Ir2SiS3 [Pc] was studied in r²SCAN+rVV10, where its formation energy per atom equals -0.63 eV atom⁻¹.
Within DFT (r2SCAN), NaNbO3 [P-1] is found to have a formation energy per atom of -2.69 eV atom⁻¹. In the lab, NaNbO3 (Pbcm) shows a formation enthalpy of -1315.9 kJ/mol (298 K).